Formula, Symmetry, Case, Theory, Remark, Result
the reaction Al(C2H5)I* → Al(C2H5)* + I* on Al-terminated γ-TiAl(110), -, -, rev-vdW-DF2, this method puts whole depositions too far uphill, "reaction energy relative to isolated adsorbed species, without coadsorbate interactions 0.03 eV"
amorphous In-Ga-Zn oxide (In:Ga:Zn = 1:1:2), -, "12 non-hydroxyl O atoms (those within 4 Å of the defect) at interstitial H (charge -1; as a hydroxyl; nearest metals Zn at 2.5 Å, In at 2.6 Å, Zn at 2.6 Å, Zn at 2.9 Å and Zn at 3.0 Å)", DFT-r2SCAN, "not checked against measurements; a learned potential made the glass; it may ionize in a larger cell; metals trap two of the electrons, and in HSE06 such forms are almost never as stable as charge +1; includes a lasting rearrangement of the glass; without the cell's charged background, about 0.2 eV higher per unit of positive charge", "mean O 1s ΔBE (initial state, same atoms, defective minus defect-free) 0.02 eV"
low-density amorphous InGaZnO₄ (4.75 g/cm³), -, "Zn atom (bonded to 4 O; 3.13 Å from the defect) at an O vacancy (charge 0; the missing O was bonded to 3 In; nearest metals In at 1.7 Å, In at 1.9 Å, In at 2.0 Å, Zn at 3.1 Å and Zn at 3.4 Å)", HSE06 on r²SCAN geometries, such values missed their lab check; a learned potential made the glass, ⁶⁷Zn NMR quadrupolar coupling parameter C_Q 28.6 MHz
platinum silicide (PtSi), #62, "disorder due to antisite defects, long-range order parameter S = 0.76, with 1 fully ordered and 0 fully disordered", DFT-PBEsol, "the perfect host distorts too; the lattice partly rebuilt itself on relaxing; a cell changed shape, which a film might not allow", ρ 12.2 g/cm3; volume change relative to the perfect crystal with the same number of lattice sites (uncertainty at least 0.5 percentage points) 1.6 %
amorphous In-Ga-Zn-O (In:Ga:Zn = 2:1:3), -, "In atom (neighbours O at 2.09, 2.11, 2.11, 2.14 and 2.22 Å; nearest metal Zn at 3.15 Å; 2.44 Å from the defect) at an O vacancy (charge +1; the missing O was bonded to 2 In, 1 Ga and 1 Zn; nearest metals In at 2.4 Å, In at 2.4 Å, Zn at 2.5 Å, Ga at 2.7 Å and Ga at 3.2 Å)", LAK on r²SCAN geometries, not checked against measurements; a learned potential made the glass; it may ionize in a larger cell; the isotropic part lacks core polarization; this form is never the stable one in HSE06, isotropic hyperfine parameter a for In-115 155 MHz; principal value of A(¹¹⁵In) with the smallest magnitude 150 MHz; principal ¹¹⁵In hyperfine coupling constant of intermediate magnitude 151 MHz; ¹¹⁵In A-tensor principal value (largest by absolute value) 163 MHz
fully strained Al₀.₂₅Ga₀.₇₅N on (0001) GaN, -, Ga atom (bonded to 4 N at 1.95 to 1.96 Å; 6.1 Å into the Al0.25Ga0.75N from the interface at the N face (000-1) of GaN) in a stack, DFT-HSE06, one small model of the interface; the alloy is an ordered stand-in, ground-state IAO charge of Ga 0.85 e
"MeSH adsorbed on bare Si(100), with buckled dimers (p(2×2))", -, associative (non-dissociative) adsorption at 0.85 nm⁻², r²SCAN+rVV10, "this method missed its lab check; at best metastable, as a reacted form is lower in r2SCAN+rVV10", "E_slab+ads − E_slab − E_ads,free -1.34 eV"
MgO, Fm-3m, "recoiling Mg atom, bonded to 6 O, 184-atom cell at 0 K, kicked about 3° off [100], 3° from pointing at a bonded neighbour, on a line that passes 0.1 Å from the O atom 2.1 Å ahead, one trajectory after a recoil of 117 eV", r²SCAN molecular dynamics, -, distance of the primary knock-on atom (PKA) from its initial position at 34.3 fs 2.56 Å; distance of the primary knock-on atom (PKA) from its initial position at 51.47 fs 3.19 Å; distance of the primary knock-on atom (PKA) from its initial position at 76.3 fs 3.53 Å; distance of the primary knock-on atom (PKA) from its initial position at 113.99 fs 4.30 Å; distance of the primary knock-on atom (PKA) from its initial position at 171.57 fs 4.12 Å; distance of the primary knock-on atom (PKA) from its initial position at 257.46 fs 4.00 Å
aqueous reaction Si(CH3)3(OSi(CH3)2(OSi(CH3)3)) + H2O → Si(OH)(CH3)3 + Si(CH3)3(OSi(OH)(CH3)2), -, "pure water as a continuum only, non-dissociated solutes at 1 mol/L", LC-ωPBE-D3(BJ)/SMD//B3LYP-D4, checked against only a few measurements, G(products) − G(reactants) at 25 °C 10.5 kJ mol⁻¹
(0001)-oriented Ru with a (2×2) superstructure of hcp-bound O (one O per four surface Ru atoms), -, "reaction Hf(NEtMe)4 → Hf(NEtMe)3* + NEtMe* (Hf(NEtMe)4 = tetrakis(ethylmethylamido)hafnium), 1.01 nm² surface unit cell, gas-phase pressure of 10 Pa", transition-state theory on optB88-vdW//r²SCAN+rVV10, "r2SCAN+rVV10 missed its lab check on sticking probabilities; crowded by its periodic images; the product can fall back, so it assumes a further step that takes 1 s", "common logarithm of the net per-site reaction rate in s⁻¹ at 150 °C, competition from other reactions ignored 1.2; common logarithm of the net per-site reaction rate in s⁻¹ at 250 °C, competition from other reactions ignored 1.1; common logarithm of the net per-site reaction rate in s⁻¹ at 350 °C, competition from other reactions ignored 1.0; common logarithm of the net per-site reaction rate in s⁻¹ at 450 °C, competition from other reactions ignored 0.2"
MoSi2, I4/mmm, "Al migration by the vacancy mechanism, on Si's site, paired with a vacancy of Si", PBEsol on r²SCAN geometries, not checked against measurements; activation energies built on it missed their lab check, "migration energy in the (001) plane 0.58 eV; upper limit on the migration energy for diffusion in all three dimensions 1.75 eV; maximum saddle-point energy of the dopant-moving jumps, with the lowest dopant–vacancy pair as zero 0.48 eV"
molybdenite (molybdenum disulphide), #194, substitutional Hf impurity at the Mo site, DD-RSH-CAM, "spin-orbit coupling matters here, and is left out; less sure for a partly filled d or f shell", (-/0) defect level above the top of the valence band 0.25 eV; (-/0) defect level below the bottom of the conduction band 1.22 eV; (2-/-) defect level above the top of the valence band 0.74 eV; (2-/-) defect level below the bottom of the conduction band 0.73 eV
amorphous SiBCN with 8% H (modelled as Si28B24N54C8H10), -, "reaction Si-N + H2O → Si-OH + H-N of one molecule with one Si-N bond, at one 1.71 Å bond picked as typical, with the attacked Si bonded to 3 N and 1 C, and the leaving N to 1 H and 2 Si at angles of 114° and 128° to the bond", rev-vdW-DF2 on r²SCAN+rVV10 geometries, not checked against measurements; the glass is a bond-switching model; this glass's gap and easiest reactions may be those of defects, pre-reaction complex (PRC) formation energy from the free gas molecule and the empty glass host -0.64 eV
gas-phase dissociation GeH2(vinyl) → GeH2 + C2H3, -, -, r²SCAN-D4//ωB97X-D3(BJ), not checked against measurements, bond dissociation energy (BDE) at 0 K 2.61 eV
Sn + W system (two neutral atoms in free space), -, "b = 0 trajectory on the lowest electronic state found, as a function of relative translational energy", scalar-relativistic MP2, "not checked against measurements; lacks spin-orbit coupling, which matters here", distance of closest approach at 1 eV 2.049 Å; distance of closest approach at 3 eV 1.964 Å; distance of closest approach at 10 eV 1.757 Å; distance of closest approach at 30 eV 1.523 Å; distance of closest approach at 100 eV 1.241 Å
amorphous In-Ga-Zn-O (In:Ga:Zn = 1:1:4), -, O atom (of those within 4 Å) whose 1s level changes most at an O vacancy (charge 0), LAK on r²SCAN geometries, such values missed their lab check; a learned potential made the glass; some sites may ionize in a larger cell; some sites include a lasting rearrangement of the glass, average absolute ¹⁷O quadrupole coupling constant C_Q for 16 sites 2.86 MHz; ¹⁷O C_Q magnitude (min of 16 sites) 1.14 MHz; greatest magnitude of C_Q = e²qQ/h for ¹⁷O among 16 sites 5.11 MHz; standard deviation (1σ) of the magnitude of the ¹⁷O quadrupolar coupling constant C_Q over 16 sites 1.15 MHz; mean abs(C_Q) of ¹⁷O bonded to 1 Ga and 3 Zn (4 sites) 2.08 MHz; size of the quadrupole coupling C_Q of ¹⁷O (mean over the 4 sites where it's bonded to 4 Zn) 2.05 MHz
amorphous TiO₂ film surface with an areal OH density of 4.1/nm², -, "reaction [C5H5N]H* + Ru(EtCp)2 → [C5H5N]Ru(EtCp)* + EtCpH (Ru(EtCp)2 = bis(ethylcyclopentadienyl)ruthenium) at a full inhibitor layer of pyridine (bound by pyridine + H* → C5H6N*; 1.4 per nm²), A = 1.46 nm² per cell", HSE06-D3(BJ)//r²SCAN+rVV10, not checked against measurements; one patch of a glass that a learned potential made; the reference layer relaxed to a lower form, apparent barrier (transition state vs. separated reactants) 1.83 eV; barrier height measured from the adsorbed state 2.96 eV; reaction energy from the separated reactants to the adsorbed products 0.03 eV; ΔE_rxn (separated reactants → separated products) 0.71 eV
BaAu₅, #191, relaxed using the r2SCAN functional, r²SCAN + spin-orbit coupling + Boltzmann transport with a constant mean free path, the same calculation in r2SCAN missed its lab check; a component's sign depends on the scattering that is assumed; so anisotropic that a polycrystal's value can lie far from the mean, "ordinary RH at 295 K (H ∥ a, low-field limit, negative if electron-like) -1.09 ×10⁻¹⁰ m³/C; low-field ordinary Hall coefficient RH at 295 K for B ∥ c -4.09 ×10⁻¹⁰ m³/C; orientationally averaged weak-field ordinary Hall coefficient at 295 K -2.09 ×10⁻¹⁰ m³/C"
SiH₂Cl₂ on a free-standing WSe₂ monolayer, -, associative (non-dissociative) adsorption at 0.66 nm⁻², RPBE-D3//r²SCAN+rVV10, not checked against measurements, "E_slab+ads − E_slab − E_ads,free -0.39 eV"
pristine (001) facet of C54-type TiSi₂, -, "surface Ti atom (bonded to 8 Si, and to Cl of the adsorbate; level with the adsorbate-free surface's top heavy atom; one of 2 alike) beside reacted TaCl5 (split into Cl4Ta (on Si and Ti) and Cl (on Ti)), adsorbate coverage of 0.64 per nm²", PBEsol ΔSCF on r²SCAN+rVV10 geometries, "its lab check passed, but had no case like this; the thin slab distorts; the surface is metastable, as it has a lower form; its calibration, in a metal, may not carry over; other products may be lower", "Ti 2p3/2 BE (vs. EF, one-point calibration to experiment) 453.91 eV"
conversion of Co(CH₃N(CH₃)CH₂CHN(CH₃)CH₃) to Co plus CH₃N(CH₃)CH₂CHN(CH₃)CH₃ (all adsorbed) on a CoSi₂(111) slab terminated by Si atoms, -, -, rev-vdW-DF2, -, "dTS(Co-N), breaking bond 3.21 Å; modulus of the imaginary harmonic frequency of the transition structure on a rigid slab 202 cm⁻¹; net Bader charge of the adsorbate at the transition state -0.76 e; ZPE correction to the forward barrier -0.08 eV"
the gas-phase dissociative ionization e⁻ + Mo(CO)4(NH3) → Mo(CO)3(NH3) + CO⁺ + 2 e⁻, -, -, r²SCAN-D4//ωB97X-D3(BJ), not checked against measurements, reaction threshold energy from thermochemistry at 0 K 15.57 eV
V_O in amorphous Ga-Zn-O (Ga:Zn = 1:5 at. ratio), -, "structure 2, 150 atoms per cell, EF = EC, μ = ½E(O₂)", DFT-HSE06, a learned potential made the glass; not checked against measurements, "E_form,min + E_mig (long-range), charge +2 4.44 eV"
In in place of one Cu atom in the top plane of the Cu(110) surface, -, -, rev-vdW-DF2, -, vertical position of In above the clean surface's outermost atoms 0.59 Å; displacement Δr of In from its nominal lattice site 0.59 Å; nearest In–Cu separation 2.65 Å; partial charge on In from Bader analysis 0.30 e; maximum host-atom displacement 0.05 Å
wurtzite Al₀.₇₅Sc₀.₂₅N co-doped with Zn on 8.33% of cation sites and O on 8.33% of anion sites, -, "single-domain, fully relaxed Al₃₂Sc₁₂Zn₄N₄₄O₄ supercell, one special quasi-random structure", DFT-HSE06, not checked against measurements, elastic stiffness constant C11 314 GPa; elastic stiffness constant C12 144 GPa; elastic stiffness constant C13 126 GPa; elastic stiffness constant C33 231 GPa; elastic stiffness constant C44 100 GPa
β-Si3N4, P63/m, "N on Si's site, charge 0, spin 1/2, about C1 symmetry, nucleus: Si with 4 N at 1.71 to 1.77 Å, 2.63 Å from the atom with the most spin", DFT-HSE06, -, Voronoi spin population of the atom 0.014 electrons; atomic s spin population ρs (PAW sphere) 0.003 electrons; PAW-sphere p spin population of the atom 0.006 electrons; Nd↑ − Nd↓ in the atom's PAW sphere 0.003 electrons
dissociation of adsorbed HCOO into adsorbed CO₂ and H on Ir(211), -, -, harmonic transition-state theory on r²SCAN+rVV10//rev-vdW-DF2, the same calculation in rev-vdW-DF2 missed its lab check on barriers; a much lower path may exist, "log10 k_fwd (s⁻¹) at 200 °C 1.5; log10 k_fwd (s⁻¹) at 300 °C 3.6; log10 k_fwd (s⁻¹) at 400 °C 5.0; lg(k_rev/s⁻¹) at 300 °C, site-normalised, unit coverages 3.1"
loss of I⁻ from BeI₂ on gas-phase electron attachment to leave neutral BeI, -, -, ωB97M-V//ωB97X-D3(BJ), not checked against measurements, reaction threshold energy from thermochemistry at 0 K 1.10 eV
addition MoO₂Br₂(g) + HCHO(g) → Mo(HCOO)(OH)Br₂(g), -, -, ωB97X-D3(BJ), -, Mo partial charge in the first reactant (Hirshfeld scheme) 0.83 e; length of the hydrogen–carbon bond that reacts in the second reactant 1.12 Å; BO_Mayer(H–C) of the reacting bond in reactant 2 0.94
the aqueous cleavage of the Si-Cl bond of Si(OSiH3)(OH)2-Cl (a cluster model of SiO2 with leftover Cl) by HF2⁻, -, "3 further explicit waters, etchant at 1 mol/L, associative path", ωB97M-V/SMD//B3LYP-D4, this method missed its lab check, "ΔG‡ at 25 °C (maximum rise in G from the reactants or any prior minimum) 25.5 kJ mol⁻¹; log10 k (Eyring, per bond, k in s⁻¹, 25 °C, 1 M etchant) 8.3; Eyring log(k2/M⁻¹ s⁻¹) per bond at 25 °C and infinite dilution 8.3"
"initially bare AlN(101̄0) after substitution of 2.2 N per nm², each by 3 Cl", -, "removal of one surface atom as AlCl3(g), surface area of 0.93 nm² per cell", rev-vdW-DF2//r²SCAN+rVV10, not checked against measurements; an upper bound, "removal energy at the easiest site found, with any ligands taken from the surface 5.42 eV"
amorphous SiO₂ film surface with an areal OH density of 4.1/nm², -, "MoCl5 adsorbed on a full inhibitor layer of 1,2,4-triazole (bound by triazole + OH* → C2H2N3* + H2O; 3.4 per nm²), 1.45 nm² surface unit cell, gas-phase pressure of 10 Pa", transition-state theory on HSE06-D3(BJ)//r²SCAN+rVV10, not checked against measurements; one patch of a glass that a learned potential made; the slab has a lower form; with estimated vibrations, "log10 of the equilibrium fractional coverage by the intact molecule at 400 °C, ignoring reactions -3.6"